Computed values

With DFT (r2SCAN), we obtain for YMgPt₂Ga₂ (P-3m1) a first-neighbor distance r(Pt–Ga) of 2.52 Å, a first-neighbor distance r(Mg–Ga) of 2.86 Å and a first-neighbor distance r(Y–Pt) of 3.14 Å.
With r²SCAN+rVV10, we obtain for Ba₅YTe₆ (C2/m) a first-neighbor distance r(Y–Te) of 3.18 Å and a first-neighbor distance r(Ba–Te) of 3.42 Å.
With DFT (r2SCAN), we obtain for Sc₄PdZn₂In (R-3m) a first-neighbor distance r(Sc–Pd) of 2.76 Å, a first-neighbor distance r(Sc–Zn) of 2.86 Å and a first-neighbor distance r(Sc–In) of 2.99 Å.
Calculations on Sc₄Cu₂AgAl (R-3m) with DFT (r2SCAN) yield a first-neighbor distance r(Sc–Cu) of 2.77 Å, a first-neighbor distance r(Sc–Ag) of 2.87 Å and a first-neighbor distance r(Sc–Al) of 2.88 Å.
With r²SCAN+U+rVV10, we obtain for RbMnBr2F (P4/mmm) a first-neighbor distance r(Mn–F) of 2.04 Å, a first-neighbor distance r(Mn–Br) of 2.76 Å and a first-neighbor distance r(Rb–Br) of 3.43 Å.
Calculations on La₄SnPTe₂ (P2/m) with r²SCAN+rVV10 yield a first-neighbor distance r(La–P) of 3.07 Å, a first-neighbor distance r(La–Sn) of 3.15 Å and a first-neighbor distance r(La–Te) of 3.25 Å.
With DFT (r2SCAN), we obtain for ScHfZnGa (P4mm) a first-neighbor distance r(Hf–Zn) of 2.85 Å, a first-neighbor distance r(Sc–Zn) of 2.85 Å and a first-neighbor distance r(Sc–Ga) of 2.87 Å.
Calculations on Mg3VAu12 (P4/mmm) with DFT (r2SCAN) yield a minimum Au–Au interatomic distance of 2.88 Å, a first-neighbor distance r(V–Au) of 2.88 Å and a first-neighbor distance r(Mg–Au) of 2.90 Å.
Calculations on NaCuScCl₆ (C2) with DFT (r2SCAN) yield a first-neighbor distance r(Cu–Cl) of 2.32 Å, a first-neighbor distance r(Sc–Cl) of 2.41 Å and a first-neighbor distance r(Na–Cl) of 2.77 Å.
Calculations on YAgS₂ (I4₁md) with DFT (r2SCAN) yield a first-neighbor distance r(Ag–S) of 2.72 Å and a first-neighbor distance r(Y–S) of 2.72 Å.
Calculations on HfTaGe (I4/mmm) with DFT (r2SCAN) yield a minimum Ta–Ta interatomic distance of 2.73 Å and a first-neighbor distance r(Hf–Ge) of 2.77 Å.
Calculations on MnFeGa₂ (Pmmm) with DFT (r2SCAN) yield a first-neighbor distance r(Fe–Ga) of 2.65 Å and a first-neighbor distance r(Mn–Ga) of 2.67 Å.
Calculations on Mg4PdAl (I422) with DFT (r2SCAN) yield a first-neighbor distance r(Pd–Al) of 2.59 Å and a first-neighbor distance r(Mg–Pd) of 2.84 Å.
Calculations on CaLaAgTe₂Se (Cmcm) with r²SCAN+rVV10 yield a first-neighbor distance r(Ag–Se) of 2.71 Å, a first-neighbor distance r(Ag–Te) of 2.78 Å, a first-neighbor distance r(Ca–Se) of 3.03 Å and a first-neighbor distance r(La–Se) of 3.08 Å.
Calculations on ZnF₆ (P-1) with r²SCAN+rVV10 yield a minimum F–F interatomic distance of 1.44 Å and a first-neighbor distance r(Zn–F) of 1.95 Å.
With r²SCAN+U+rVV10, we obtain for KCoBr₂F (P2₁/m) a first-neighbor distance r(Co–F) of 1.92 Å, a first-neighbor distance r(K–F) of 2.51 Å and a first-neighbor distance r(Co–Br) of 2.59 Å.
With DFT (r2SCAN), we obtain for HfZrP₂ (P-6m2) a first-neighbor distance r(Hf–P) of 2.56 Å and a first-neighbor distance r(Zr–P) of 2.59 Å.
With DFT (r2SCAN), we obtain for AgNiTe (P4/nmm) a first-neighbor distance r(Ni–Te) of 2.62 Å and a first-neighbor distance r(Ag–Ni) of 2.76 Å.
With DFT (r2SCAN), we obtain for Rb₂AcNpO₆ (Fm-3m) a first-neighbor distance r(Np–O) of 2.02 Å, a first-neighbor distance r(Ac–O) of 2.47 Å and a first-neighbor distance r(Rb–O) of 3.19 Å.
With DFT (r2SCAN), we obtain for Ca₃B₂S₆ (C2/c) a first-neighbor distance r(B–S) of 1.81 Å and a first-neighbor distance r(Ca–S) of 2.86 Å.
With DFT (r2SCAN), we obtain for Sr₂Rh₆P₅ (I4/mmm) a first-neighbor distance r(Rh–P) of 2.32 Å and a first-neighbor distance r(Sr–P) of 3.23 Å.
Calculations on Ba₄Ga₄SnSe₁₂ (P-42₁c) with r²SCAN+rVV10 yield a first-neighbor distance r(Ga–Se) of 2.36 Å, a first-neighbor distance r(Sn–Se) of 2.54 Å and a first-neighbor distance r(Ba–Se) of 3.28 Å.
With r²SCAN+U+rVV10, we obtain for Na2Ag2MnCl6 (C2/m) a first-neighbor distance r(Mn–Cl) of 2.51 Å, a first-neighbor distance r(Ag–Cl) of 2.71 Å and a first-neighbor distance r(Na–Cl) of 2.73 Å.
With DFT (r2SCAN), we obtain for Pt₉InSb₂ (P4/mmm) a first-neighbor distance r(Pt–Sb) of 2.80 Å, a minimum Pt–Pt interatomic distance of 2.83 Å and a first-neighbor distance r(Pt–In) of 2.86 Å.
With DFT (r2SCAN), we obtain for NaTaS3 (C2/c) a first-neighbor distance r(Ta–S) of 2.34 Å and a first-neighbor distance r(Na–S) of 2.76 Å.
Calculations on LaRh₅SnP₂ (P4/mmm) with DFT (r2SCAN) yield a first-neighbor distance r(Rh–P) of 2.26 Å, a first-neighbor distance r(Rh–Sn) of 2.67 Å and a first-neighbor distance r(La–Rh) of 2.88 Å.
Calculations on CsAg₂InBr₆ (R3) with r²SCAN+rVV10 yield a first-neighbor distance r(In–Br) of 2.69 Å, a first-neighbor distance r(Ag–Br) of 2.83 Å and a first-neighbor distance r(Cs–Br) of 3.42 Å.
Calculations on Ba₂Sr₆MnTi₇O₂₄ (Cmm2) with r²SCAN+U yield a first-neighbor distance r(Mn–O) of 1.91 Å, a first-neighbor distance r(Ti–O) of 1.91 Å, a first-neighbor distance r(Sr–O) of 2.71 Å and a first-neighbor distance r(Ba–O) of 2.76 Å.
Calculations on YbFe6Ga6 (Immm) with DFT (r2SCAN) yield a minimum Fe–Fe interatomic distance of 2.49 Å, a first-neighbor distance r(Fe–Ga) of 2.54 Å and a first-neighbor distance r(Yb–Ga) of 2.81 Å.
Calculations on La₂Au₄Ga₃Al (P-4m2) with DFT (r2SCAN) yield a first-neighbor distance r(Au–Ga) of 2.53 Å, a first-neighbor distance r(Au–Al) of 2.60 Å and a first-neighbor distance r(La–Ga) of 3.37 Å.
Calculations on CsRbGeSe₃ (C2/m) with r²SCAN+rVV10 yield a first-neighbor distance r(Ge–Se) of 2.29 Å, a first-neighbor distance r(Rb–Se) of 3.37 Å and a first-neighbor distance r(Cs–Se) of 3.59 Å.
Calculations on monoclinic Rb₂MoO₄ with DFT (r2SCAN) yield a first-neighbor distance r(Mo–O) of 1.77 Å and a first-neighbor distance r(Rb–O) of 2.83 Å.